ωB97M-V//ωB97X-D3(BJ) predicts that gaseous FeCpCl(CO) (name: carbonylchloro(cyclopentadienyl)iron) (remark: a ground state's spin is unsure) has an E(cation, optimized) − E(cation, neutral geometry) of -0.31 eV and an energy change of the anion on relaxation from the neutral geometry of -0.25 eV.
ωB97M-V//ωB97X-D3(BJ) gives the gas-phase dissociation HfF4(py)⁺ (in loosely held pieces) → HfF3(py)⁺ + F (py: pyridine) (remark: not checked against measurements) a dissociation energy at 0 K of 2.18 eV.
r2SCAN+rVV10 predicts that the reaction Mo(CO)6 → Mo(CO)5* + CO at a full inhibitor layer of benzenethiol (bound by PhSH + OH* → C6H5S* + H2O; 2.7 per nm²) on a-Al2O3 (7.2 OH/nm²) (lateral cell area: 1.11 nm²) (remark: not checked against measurements; one patch of a glass that a learned potential made; the slab has a lower form) has a final-state energy with products adsorbed, relative to reactants at infinite separation of 1.41 eV and a reaction energy from the separated reactants to the separated products of 1.18 eV.
LAK on r2SCAN geometries gives a Zn atom (bonded to 4 O; 3.24 Å from the defect) at an O vacancy holding one H (charge +1; as H on metal; the missing O was bonded to 1 In, 1 Ga and 1 Zn; nearest metals Ga at 1.8 Å, In at 2.0 Å, Zn at 2.8 Å, In at 3.4 Å and Zn at 3.7 Å) in amorphous phase of In-Ga-Zn-O with 5:1:6 cation stoichiometry (remark: such values missed their lab check; a learned potential made the glass) a nuclear quadrupole coupling constant C_Q of ⁶⁷Zn of -17.5 MHz.
CCSD(T)//ωB97X-D3(BJ) gives dissociative electron attachment to gas-phase RuF2(CO) yielding RuF(CO)⁻ + F (remark: not checked against measurements) a reaction threshold energy from thermochemistry at 0 K of 1.86 eV.
rev-vdW-DF2 predicts that Cl/Mo5Si3(110) adlayer system with atomic Cl on the Si termination (simulation cell of 1.01 nm² in the surface plane) has a Φ(θ = 5.0 nm⁻²) of 5.42 eV, an average Bader charge per adsorbate at a coverage of 5.0 nm⁻² of -0.59 e, a Φ(θ = 6.0 nm⁻²) of 5.58 eV, an average Bader charge per adsorbate at a coverage of 6.0 nm⁻² of -0.61 e, a Φ(θ = 7.0 nm⁻²) of 5.56 eV and an average Bader charge per adsorbate at a coverage of 7.0 nm⁻² of -0.61 e.
rev-vdW-DF2//r2SCAN+rVV10 predicts that the reaction O-H* + MoCl5 → O-MoCl4* + HCl at a full inhibitor layer of aniline (bound by aniline + OH* → C6H6N* + H2O; 4.2 per nm²), less one molecule per cell, on Cu2O(100) slab with 5.6 bridge-bonded OH per nm² (native Cu oxide model) (lateral cell area: 1.43 nm²) (remark: not checked against measurements) has a reaction energy from the separated reactants to the separated products of -0.46 eV.
PBEsol on HSE06 geometries predicts that Cu on Ga's site in beta-Ga2O3 (space group C2/m) (charge +1, spin 3/2, on the Ga site with 6 O at a mean 2.00 Å, about Cs symmetry, nucleus: Cu with 6 O at 1.94 to 2.03 Å, part of the defect and with the most spin) (remark: not checked against measurements; not a gapped ground state in this method) has a nuclear quadrupole coupling constant e²qQ/h of ⁶³Cu of -5.79 MHz.
RPBE predicts that diffusion of the Al vacancy along the coincidence interface of RuAl(110) with Ti-terminated TiN(111) (coincidence-site match of 13:21 surface cells, θ = 11.3°, TiN strain 1.7%, -1.2%) (remark: the same calculation in r2SCAN missed its lab check; an idealized interface; not relaxed in its magnetic state) has a ΔE_seg (reference: same defect in bulk RuAl, negative = segregation favored) of -0.91 eV.
LC-ωPBE-D3(BJ)/SMD//B3LYP-D4 predicts that H3PO4-induced splitting of GaCl2(H2O)-PH2 (GaP model cluster) at its Ga–P bond under aqueous conditions (alternative path (not the lowest found) with the incoming ligand adding to the metal first, 3 extra explicit waters, 1 M etchant) (remark: this method missed its lab check; the metal has fewer neighbors than in many solids, so may react far more easily than its film; the metal may hold too few waters; ωB97M-V's barriers on metals are below measured ones) has a free energy of activation ΔG_act (25 °C, max. rise from reactants or any prior minimum) of 37.0 kJ/mol.
DD-PBE0 predicts that hydrogen interstitial defect in amorphous In-Ga-Zn oxide of metal composition In:Ga:Zn = 1:4:1 (site average) (remark: a learned potential made the glass; not checked against measurements; some of its traps are shallow in r2SCAN, and may ionise in a larger cell) has a transition level ε(+/-) measured down from the CBM of 0.12 eV and a position of the +1/-1 charge-state transition below the conduction band bottom, once each charge state has taken any downhill hop of 0.10 eV.
optB88-vdW//r2SCAN+rVV10 gives the reaction Ru(EtCp)(dmpd) → Ru(EtCp)* + dmpd* (Ru(EtCp)(dmpd) = (2,4-dimethylpentadienyl)(ethylcyclopentadienyl)ruthenium) at a full inhibitor layer of bis(dimethylamino)dimethylsilane (bound by SiMe2(NMe2)2 → SiC4H12N* + C2H6N*; 1.1 per nm²), less one molecule per cell, on TiN(100) (clean surface) (lateral cell area: 1.78 nm²) (remark: not checked against measurements) a final-state energy with products adsorbed, relative to reactants at infinite separation of -1.36 eV.
RPBE ΔSCF on r2SCAN+rVV10 geometries predicts that a C atom (in C14H17Ru; bonded to 2 H and 2 C; one of 2 alike) of the adsorbed product of the step Ru(EtCp)2 → C14H17Ru* + H* (Ru(EtCp)2 dissociates at a C-H bond of an ethyl's CH3) on bare Ir(111) (coverage 0.98 per nm²) (remark: its lab check passed, but had no case like this; the product may have lower forms) has a C 1s core-level binding energy relative to E_F (calibrated against one experimental peak) of 284.47 eV.
LAK + Boltzmann transport with a constant relaxation time predicts that Ca3Tl5 (space group Cmcm) (r2SCAN structure, axes b < a < c) (remark: the same calculation in r2SCAN missed its lab check on Hall coefficients for a constant mean free path; a component's sign depends on the scattering that is assumed) has an ordinary Hall coefficient for B ∥ a and ω_cτ ≪ 1 at 295 K (R_H < 0 for electrons) of -5.38 ×10⁻¹⁰ m³/C, a low-field ordinary Hall constant at 295 K for a field applied along the b direction (positive if hole-like) of 3.69 ×10⁻¹⁰ m³/C, a low-field ordinary Hall coefficient R_H at 295 K for B ∥ c of -2.58 ×10⁻¹⁰ m³/C and an ordinary ⟨R_H⟩ (295 K, B → 0, orientation average) of -1.42 ×10⁻¹⁰ m³/C.
CCSD(T)//ωB97X-D3(BJ) gives gaseous Ag(PMe3) (name: (trimethylphosphine)silver) (remark: not checked against measurements) a vertical ionisation energy (VIE) of 5.25 eV, an ionization energy (adiabatic) of 5.17 eV, a vertical first electron affinity of 0.19 eV, an adiabatic electron affinity (anion is a weakly bound complex of fragments) of 1.05 eV and a VDE (fragmented anion, loosely held together) of 1.49 eV.
LAK on r2SCAN geometries predicts that an O vacancy (charge +1; the missing O was bonded to 4 In; nearest metals In at 2.1 Å, In at 2.2 Å, In at 2.5 Å, In at 2.6 Å and In at 3.6 Å) in amorphous phase of In-Ga-Zn-O with 3:1:1 cation stoichiometry (remark: not checked against measurements; a learned potential made the glass; the structure isn't a minimum in HSE06; this form is never the stable one in HSE06) has an rms width of the whole ESR spectrum from In, Ga and H hyperfine coupling of 258.2 mT, a residual In, Ga and H hyperfine-induced ESR width without the dominant nucleus (SD of the full spectrum about its centre) of 145.5 mT and a normalized participation ratio of the spin density (~170-atom cell) of 0.055.
r2SCAN-D4/SMD//B3LYP-D4 gives the aqueous cleavage of the Si-Ge bond of Si(OSiH3)3-GeH3 (a cluster model of SiGe under its native oxide) by HF2⁻ (3 further explicit waters, etchant at 1 mol/L, associative path) (remark: this method missed its lab check; B3LYP-D4 and ωB97M-V disagree, so the saddle may be misplaced; ωB97M-V's barriers for Ge and SiGe are far above those from measured etch rates) a free energy of activation ΔG_act (25 °C, max. rise from reactants or any prior minimum) of 55.5 kJ/mol and a log10 of the Eyring rate constant per bond (s⁻¹) at 25 °C and 1 M etchant of 3.1.
ωB97M-V/SMD//B3LYP-D4 predicts that the intermediate in the aqueous oxidation of the Si-Ge bond of SiH3-GeH3 (a cluster model of SiGe) by HO2⁻ (3 further explicit waters, etchant at 1 mol/L, multistep oxidation; at this point: adduct) has a Si–Ge(leaving group) Wiberg bond index of 0.72, a charge of the central Si in Knizia's intrinsic atomic orbital scheme of 0.71 e, a partial charge on the leaving germanium from intrinsic atomic orbital analysis of -0.02 e and a Wiberg bond order (WBO) of the new silicon–oxygen bond of 0.41.
hybrid DFT (HSE06) gives interstitial Ru in monoclinic ZrO2 (space group P21/c) (remark: a lower state may be missing; less sure for a partly filled d or f shell; the host's gap may be too narrow; this method missed its lab check) a transition level ε(+/0) measured from the VBM of 3.77 eV, a transition level ε(+/0) measured down from the CBM of 1.49 eV, a transition level ε(0/2-) measured from the VBM of 4.66 eV and a transition level ε(0/2-) measured down from the CBM of 0.61 eV.
r2SCAN+rVV10 gives HfO2 in the tetragonal P42/nmc phase with 3.12% indium and 3.12% niobium substitution on the cation sublattice (fully relaxed, single Hf30InNbO64 SQS) an average Bader charge per In atom of 2.03 e, an average Bader charge per Hf atom of 2.74 e, an average Bader charge per Nb atom of 2.85 e and an average Bader charge per O atom of -1.36 e.
r2SCAN (VASP) gives In-site Tl at the (111) ISF in cubic indium antimonide (InSb) (space group F-43m) (charge state 0) (remark: not checked against measurements) a segregation energy at the site closest to the fault plane (negative = bound) of 0.001 eV and a minimum segregation energy among sites near the fault, negative if attractive of -0.004 eV.
DFT (r2SCAN) gives an O atom (neighbours Ga at 1.87 Å (which has 3 O), Ga at 1.97 Å (5 O), Zn at 2.06 Å (4 O), Zn at 2.35 Å (4 O); 2.5 Å from the defect) at an O vacancy (charge +1; the missing O was bonded to 2 Ga and 1 Zn; nearest metals Ga at 1.6 Å, Zn at 2.2 Å, Ga at 2.7 Å, Zn at 2.9 Å and Ga at 3.4 Å) in amorphous phase of In-Ga-Zn-O with 2:1:2 cation stoichiometry (remark: a learned potential made the glass; this form is never the stable one in HSE06) an atomic s spin population ρ_s in the PAW sphere of 0.005 electrons and an α minus β p-electron population in the atom's PAW sphere of 0.044 electrons.
HSE06 on r2SCAN geometries predicts that an O atom (bonded to 2 In and 1 Ga; to 2 In and 2 Ga without the defect; 2.37 Å from the defect) at interstitial H (charge +1; as a hydroxyl; nearest metals Ga at 2.4 Å, In at 2.7 Å, In at 2.7 Å, Ga at 2.9 Å and Ga at 3.1 Å) in amorphous In-Ga-Zn oxide (In:Ga:Zn = 4:1:1) (remark: such values missed their lab check; a learned potential made the glass) has an electric quadrupole coupling constant C_Q of the O-17 nucleus of 3.20 MHz.
HSE06 on r2SCAN geometries gives a Ga atom (neighbours O at 1.85, 1.87 and 1.92 Å; H at 1.58 Å; nearest metal Zn at 2.81 Å; 1.58 Å from the defect) at an O vacancy holding one H (charge +1; as H on metal; the missing O was bonded to 2 Ga and 1 Zn; nearest metals Ga at 1.8 Å, Zn at 2.2 Å, Ga at 2.8 Å, Ga at 3.1 Å and Ga at 3.3 Å) in amorphous Ga-Zn-O with Ga:Zn = 2:1 (remark: such values missed their lab check; a learned potential made the glass) a C_Q(⁷¹Ga) of 19.9 MHz and an EFG asymmetry parameter η of 0.73.
ωB97M-V/SMD//B3LYP-D4 with no outer waters gives the aqueous conversion of [Zn(C6H5O2)(H2O)4]⁺ (octahedral, singlet, ligand bound by 1 phenolic O and 1 phenolic OH, protonated at coordinated phenolic O) to [Zn(C6H5O2)(H2O)3]⁺ (trigonal bipyramidal, singlet, ligand bound by 1 phenolic O and 1 phenolic OH, protonated at coordinated phenolic O) (balanced by liquid water; ligand, in any protonation state: catecholate) (remark: not checked against measurements) a standard free energy change ΔG° at 25 °C of 6.1 kJ/mol.
LDA on r2SCAN+rVV10 geometries gives a free-standing (101) film of 6 cation layers cut from rutile (P42/mnm) SnO2 (with 1 HCl taken up on each face per 27 Å² cell) (remark: not checked against measurements; sensitive to the arrangement of H) an abs(E_vac(top face) − E_vac(bottom face)) of 0.00 eV.
PBEsol + Landauer transport predicts that Ti at the Σ11 (113) symmetric tilt boundary about [1-10] in fcc Rh (on Rh sites, solute coverage 1.19 atoms/nm²) (remark: the same calculation in r2SCAN missed its lab check on pure metals' clean boundaries; may not be converged) has a ΔRA relative to the clean boundary of 0.047 fΩ m², a specific resistance of 0.248 fΩ m², a mean probability of electron backscattering at the interface of 36.8 % and a Landauer G/A of 1.484 ×10¹⁵ S/m².
HSE06 ΔSCF on r2SCAN+rVV10 geometries gives an O atom (in C4H12HfO4; bonded to C and Hf; one of 3 alike) of reacted Hf(OMe)4 (split into C3H9HfO3 (on O) and CH3O (on Si)) on F/a-SiO2 at 4.1 F atoms nm⁻² (coverage 0.69 × 10¹⁴ cm⁻²) (remark: not checked against measurements; one small patch, and a learned potential made the glass; the surface is metastable, as it has a lower form; other products may be lower) an O 1s core-level shift with respect to O bound to C and Hf in gaseous hafnium tetramethoxide of -0.02 eV.
CCSD(T)//ωB97X-D3(BJ) predicts that the gas-phase dissociation SiFBr2I → SiBr2I + F (remark: not checked against measurements) has a bond strength (BDE, 0 K) of 6.36 eV.
r2SCAN on r2SCAN+rVV10 geometries gives an unsupported 5-cation-layer HfO2 (101) slab cleaved from the tetragonal P42/nmc phase (clean (1×2) slab, indexed to a 3.6 Å × 3.6 Å × 5.2 Å cell) (remark: not checked against measurements) a bulk energy difference ΔE, parent phase minus monoclinic (P21/c) phase of 147.5 meV per cation.
r2SCAN with semicore states gives an In atom (bonded to 6 O at 2.08 to 2.31 Å) in amorphous In-Ga oxide (In:Ga = 1:1) (defect-free, quenched sample 3) (remark: such values missed their lab check, which had only other elements; a learned potential made the glass) a ¹¹⁵In NQCC (C_Q) of -152 MHz.
r2SCAN-D4//ωB97X-D3(BJ) gives dissociative electron attachment to gas-phase SnI2 yielding I⁻ and SnI (remark: not checked against measurements) a reaction threshold energy from thermochemistry at 0 K of -0.34 eV.